crystal & space group & functional & result & measured \\
\hline
ordered Mg₀.₅Zn₀.₅Al₂O₄ & F-43m & LDA & ρ 4.201 g/cc; avg. NN distance r_NN 1.903 angstrom; lattice parameter a 8.014 angstrom; mean interatomic distance between magnesium and its 4 nearest neighbouring atoms 1.923 angstrom; mean interatomic distance between zinc and its 4 nearest neighbouring atoms 1.925 angstrom & - \\
monoclinic gallium(III) oxide & - & PBEsol & ρ 5.884 g/cc; avg. NN distance r_NN 1.868 angstrom; lattice parameter a 12.28 angstrom; b-axis length 3.050 angstrom; c-axis length 5.813 angstrom; angle between the a and c axes of the conventional cell 103.7 degrees & density = 5.88 g/cm³ (beta), a = 4.982, c = 13.433 Å (298 K, on the paper's own axes) \\
ordered Na₀.₇₅Li₀.₂₅F & Pm-3m & PBEsol & ρ 2.740 g/cc; avg. NN distance r_NN 2.258 angstrom; mean interatomic distance between lithium and its 6 nearest neighbouring atoms 2.258 angstrom; mean interatomic distance between sodium and its 6 nearest neighbouring atoms 2.258 angstrom & - \\
In₅Sb₃ & I4/mmm & PBE & ρ 7.006 g/cc; avg. NN distance r_NN 3.334 angstrom; lattice parameter a 8.172 angstrom; c-axis length 6.668 angstrom; mean interatomic distance between indium and its 10 nearest neighbouring atoms 3.335 angstrom; mean interatomic distance between antimony and its 10 nearest neighbouring atoms 3.335 angstrom & - \\
Al5InGa2P6As2 & P1 & r2SCAN & ρ 3.473 g/cc; avg. NN distance r_NN 2.389 angstrom; lattice parameter a 7.568 angstrom; b-axis length 7.572 angstrom; c-axis length 7.863 angstrom; mean interatomic distance between indium and its 4 nearest neighbouring atoms 2.530 angstrom & - \\
ordered CdS₀.₇₅Se₀.₂₅ & Cm & PBEsol & ρ 5.058 g/cc; avg. NN distance r_NN 2.540 angstrom; lattice parameter a 15.40 angstrom; b-axis length 4.174 angstrom; c-axis length 7.228 angstrom; angle between the a and c axes of the conventional cell 118.0 degrees & - \\
Ca2Si2AsP2Br3 & Cm & PBEsol & ρ 3.317 g/cc; avg. NN distance r_NN 2.484 angstrom; lattice parameter a 18.09 angstrom; b-axis length 4.029 angstrom; c-axis length 7.086 angstrom; angle between the a and c axes of the conventional cell 96.23 degrees & - \\
ordered ZrSi₀.₅Ge₁.₅ & Cm & PBEsol & ρ 6.813 g/cc; avg. NN distance r_NN 2.636 angstrom; lattice parameter a 7.536 angstrom; b-axis length 7.463 angstrom; c-axis length 7.662 angstrom; angle between the a and c axes of the conventional cell 104.2 degrees & - \\